Calculated properties

Zr2NbIn (P4/mmm)
functional: HSE06
density of states within about 0.2 eV of the Fermi level: 0.765 states/eV per atom
mean Fermi velocity: 4.317 10⁵ m/s

hexagonal ruthenium monoboride (RuB) (P63/mmc, hexagonal), (10-10) slab, t_film = 12.3 Å
functional: PBEsol
density of states within about 0.2 eV of the Fermi level: 0.411 states/eV per atom

tetragonal Ru2IrCuAl2 (1 0 1) surface (P4/mmm, tetragonal), t_film = 8.4 Å
functional: WC
density of states within about 0.2 eV of the Fermi level: 1.018 states/eV per atom

orthorhombic Co2PtNi4 (0 1 0) surface (Imm2, orthorhombic), t_film = 8.7 Å
functional: PBEsol
density of states within about 0.2 eV of the Fermi level: 1.349 states/eV per atom
spin polarisation near the Fermi level: -71.50 %
largest spin moment on one atom: 1.943 μB

trigonal Y2Pt4InGa (10-10) surface (P-3m1, trigonal), t_film = 7.7 Å
functional: r2SCAN+D3(BJ)
remark: doubtful
density of states within about 0.2 eV of the Fermi level: 0.430 states/eV per atom

Ti2TaW2Mo4 (C2/m)
functional: PBEsol
density of states within about 0.2 eV of the Fermi level: 0.721 states/eV per atom
shear modulus (Hill average): 95.45 GPa
Young's modulus (Hill average): 252.1 GPa
Poisson's ratio (Hill average): 0.321
longitudinal speed of sound in a polycrystal: 5.458 km/s
transverse speed of sound in a polycrystal: 2.805 km/s

B2 HfRu (1 1 0) surface (Pm-3m, cubic), t_film = 18.1 Å
functional: r²SCAN
density of states within about 0.2 eV of the Fermi level: 0.406 states/eV per atom

monoclinic Y3Au4Ga2 (0 1 0) surface (C2/m, monoclinic), t_film = 9.0 Å
functional: HSE06
density of states within about 0.2 eV of the Fermi level: 0.498 states/eV per atom

tetragonal Fe4Pt3Ni (1 1 0) surface (P4/mmm, tetragonal), t_film = 9.4 Å
functional: SOGGA
density of states within about 0.2 eV of the Fermi level: 0.835 states/eV per atom
spin polarisation near the Fermi level: -54.97 %
largest spin moment on one atom: 3.094 μB

cubic ZrRuCoGa (1 1 0) surface (F-43m, cubic), t_film = 6.5 Å
functional: HSE06
remark: doubtful
density of states within about 0.2 eV of the Fermi level: 0.448 states/eV per atom

monoclinic Au6Cu5In (0 0 1) surface (P2/m, monoclinic), t_film = 19.9 Å
functional: PBEsol
density of states within about 0.2 eV of the Fermi level: 0.324 states/eV per atom

rhombohedral Ta6V7 (10-11) surface (R-3m, rhombohedral), t_film = 12.8 Å
functional: HSEsol
density of states within about 0.2 eV of the Fermi level: 0.665 states/eV per atom

Ba2Ca3Ag2 (C2/m), (110) surface, 8.4 Å film
functional: PBEsol
density of states within about 0.2 eV of the Fermi level: 0.985 states/eV per atom

LaFeSi2 (Cmcm)
functional: HSE12s
density of states within about 0.2 eV of the Fermi level: 0.364 states/eV per atom

rhombohedral RhPtCu2 (11-20) surface (R3m, rhombohedral), t_film = 6.6 Å
functional: r2SCAN+SOC
remark: doubtful
density of states within about 0.2 eV of the Fermi level: 1.130 states/eV per atom

Zr3Ga7 (C2/m), (100) surface, 15.0 Å film
functional: v2-sregTM
density of states within about 0.2 eV of the Fermi level: 0.406 states/eV per atom

TiAl3, (111) film, about 9 Å thick, with Ir for the outermost Al
functional: v2-sregTM
density of states within about 0.2 eV of the Fermi level: 0.720 states/eV per atom

tetragonal Rh5NiAl4 (1 1 0) surface (P4/mmm, tetragonal), t_film = 4.2 Å
functional: HSE06
remark: doubtful
density of states within about 0.2 eV of the Fermi level: 0.339 states/eV per atom
spin polarisation near the Fermi level: -11.64 %

ZrSbSe (Immm), (100) surface, 9.4 Å film
functional: PBEsol
density of states within about 0.2 eV of the Fermi level: 0.189 states/eV per atom

monoclinic NiAuSn4 (0 1 0) surface (P21/c, monoclinic), t_film = 12.7 Å
functional: HSE06
density of states within about 0.2 eV of the Fermi level: 0.407 states/eV per atom

monoclinic Fe2IrRh6 (C2/m, monoclinic)
functional: optB88-vdW
density of states within about 0.2 eV of the Fermi level: 1.226 states/eV per atom
spin polarisation near the Fermi level: 21.21 %
largest spin moment on one atom: 2.682 μB

Ti2Ta2Nb2C3 (C2/m)
functional: PBEsol
density of states within about 0.2 eV of the Fermi level: 0.466 states/eV per atom

tetragonal LaIr2SnSb (1 0 0) surface (P4/nmm, tetragonal), t_film = 6.6 Å
functional: rev-vdW-DF2
density of states within about 0.2 eV of the Fermi level: 0.773 states/eV per atom

rhombohedral Hf2AsP (11-20) surface (R3m, rhombohedral), t_film = 7.3 Å
functional: PBEsol
density of states within about 0.2 eV of the Fermi level: 0.419 states/eV per atom

VNiGe (Pnma), (001) surface, 14.0 Å film
functional: r²SCAN
density of states within about 0.2 eV of the Fermi level: 0.780 states/eV per atom

tetragonal Ta5Pd (1 1 0) surface (P4/mmm, tetragonal), t_film = 4.6 Å
functional: HISS
density of states within about 0.2 eV of the Fermi level: 0.753 states/eV per atom

La2AlSi (Amm2), (010) surface, 11.2 Å film
functional: PBEsol
density of states within about 0.2 eV of the Fermi level: 1.002 states/eV per atom

PtAu (Cmmm), (100) surface, 8.3 Å film
functional: HSE06
remark: doubtful
density of states within about 0.2 eV of the Fermi level: 0.509 states/eV per atom

Y4Au5In (P4/mmm), (110) surface, 10.0 Å film
functional: HSE06
density of states within about 0.2 eV of the Fermi level: 0.607 states/eV per atom

cubic NbW2Mo (1 1 0) surface (Fm-3m, cubic), t_film = 6.7 Å
functional: SOGGA
density of states within about 0.2 eV of the Fermi level: 1.108 states/eV per atom

tetragonal Nb8In (1 1 0) surface (I4/mmm, tetragonal), t_film = 13.9 Å
functional: PBEsol
density of states within about 0.2 eV of the Fermi level: 1.154 states/eV per atom

orthorhombic YAsO (Imm2, orthorhombic)
functional: SG4
density of states within about 0.2 eV of the Fermi level: 0.189 states/eV per atom